{"compound": "YAl2", "space_group": "P6/mmm", "method": "DFT-PBEsol", "remark": "without LO-TO splitting", "maximum zone-center phonon frequency (no LO-TO splitting) [cm^-1]": 366}
{"compound": "Ba2ZnO3", "space_group": "Immm, no. 71", "method": "DFT-HSE06", "remark": "without LO-TO splitting", "maximum zone-center phonon frequency (no LO-TO splitting) [cm^-1]": 453}